{"formula": "rhombohedral CaAgBr3", "sg": "R3c, #161", "xc": "HSE06", "computed electronic band gap [eV]": 3.6}
{"formula": "hexagonal Cs2SrP6", "sg": "P6/m, #175", "xc": "an optimally tuned hybrid with spin-orbit coupling", "computed electronic band gap [eV]": 1.6}
{"formula": "RbScSe2", "sg": "R-3m", "xc": "HSE06", "computed electronic band gap [eV]": 2.3}
{"formula": "tetragonal RaBaN2H2", "sg": "P4mm, #99", "xc": "HSE06", "computed electronic band gap [eV]": 2.3}
{"formula": "trigonal LiThCuAs2", "sg": "P3m1, #156", "xc": "HSE06", "computed electronic band gap [eV]": 0.9}
{"formula": "orthorhombic CsLi4Cl5", "sg": "Cmmm, #65", "xc": "r²SCAN", "computed electronic band gap [eV]": 6.2}
{"formula": "trigonal Li2SnCl6", "sg": "P-31m, #162", "xc": "r²SCANh", "computed electronic band gap [eV]": 3.4}
{"formula": "orthorhombic LiNdTi2O6", "sg": "Pmc21, #26", "xc": "HSE06", "remark": "4f levels left out", "computed electronic band gap [eV]": 4.7}
{"formula": "monoclinic Cs2(HF2)Br", "sg": "C2/m, #12", "xc": "DD-r²SCANH with spin-orbit coupling", "computed electronic band gap [eV]": 7.7}
{"formula": "Th6C", "sg": "C2/m", "xc": "r²SCAN", "computed electronic band gap [eV]": 0.0}
{"formula": "V2BeC2", "sg": "P63/mmc", "xc": "LDA", "computed electronic band gap [eV]": 0.0}
{"formula": "monoclinic NaGaTeSe", "sg": "Cc, #9", "xc": "HSE06", "computed electronic band gap [eV]": 2.5}